triclinic Cr(N$_{2}$H$_{5}$)$_{2}$(SO$_{4}$)$_{2}$ (space group No. 2)
functional: r2SCAN+rVV10
elastic constant (C44): 11.4 GPa
elastic constant (C55): 16.4 GPa
elastic constant (C66): 36.9 GPa
elastic constant (C14): -2.2 GPa
elastic constant (C15): -1.4 GPa
elastic constant (C16): -10.3 GPa

CaZr(AsO4)2 (space group C2/m)
functional: r²SCAN
elastic constant (C11): 74.7 GPa
elastic constant (C12): 49.2 GPa
elastic constant (C13): 29.4 GPa
elastic constant (C22): 197 GPa
elastic constant (C23): 50.5 GPa
elastic constant (C33): 98.9 GPa

hexagonal Fe(BF$_{4}$)$_{3}$ (space group No. 176)
functional: r2SCAN+U+rVV10
elastic constant (C11): 23.4 GPa
elastic constant (C12): 11.8 GPa
elastic constant (C13): 27.4 GPa
elastic constant (C33): 162 GPa
elastic constant (C44): 26.6 GPa

Mn4Ta2O9 (space group Cc)
functional: r2SCAN+U
elastic constant (C46): 7.0 GPa

orthorhombic hafnium tin selenide (HfSnSe$_{3}$) (space group No. 62)
functional: r2SCAN+rVV10
elastic constant (C44): 14.3 GPa
elastic constant (C55): 17.7 GPa
elastic constant (C66): 27.9 GPa

RbTlAu2Se2 (space group Amm2)
functional: r2SCAN+rVV10
elastic constant (C44): 0.6 GPa
elastic constant (C55): 7.7 GPa
elastic constant (C66): 3.8 GPa

Zn2(HPO3)2·5H2O (space group P-1)
functional: r²SCAN
elastic constant (C24): 0.4 GPa
elastic constant (C25): -4.3 GPa
elastic constant (C26): 1.3 GPa
elastic constant (C34): 3.2 GPa
elastic constant (C35): 1.4 GPa
elastic constant (C36): 4.9 GPa

UO2Cl2 (space group Pnma)
functional: r²SCAN
elastic constant (C11): 27.7 GPa
elastic constant (C12): 12.1 GPa
elastic constant (C13): 16.8 GPa
elastic constant (C22): 114 GPa
elastic constant (C23): 23.0 GPa
elastic constant (C33): 42.9 GPa